| Formula | Symmetry | Case | Theory | Remark | γ_surf [J/m^2] |
|---|---|---|---|---|---|
| Sr2HfZrO6(100) | I4/m | 5.7-Å-thick slab | DFT-r2SCAN | doubtful: it includes the strain energy of another functional's geometry | 1.22 |
| LiAl3 | I4/mmm | (100) surface, 10.1 Å film | DFT-PBE | - | 0.90 |
| PtNiAl3(11-20) | P3m1 | 6.2-Å-thick slab | r2SCAN+rVV10 | doubtful: it includes the strain energy of another functional's geometry | 1.88 |
| B2 IrAl(110) | Pm-3m | 12.7-Å-thick slab | PW91 | doubtful: it includes the strain energy of another functional's geometry | 1.64 |
| TiAs (titanium arsenide) | P63/mmc | (11-20) surface plane, 5.4-Å-thick slab | DFT-PBE | doubtful: it includes the strain energy of another functional's geometry | 1.41 |
| CoNi2Si6(10-10) | P-3m1 | 9.9-Å-thick slab | DFT-PBE | - | 1.51 |
| SnO2 (tin dioxide) | I4/m | (100) surface plane, 16.2-Å-thick slab | rigid-ion Morse (force field) | - | 1.27 |
| cubic strontium disilicide(001) | - | 8.1-Å-thick slab | WC | - | 0.99 |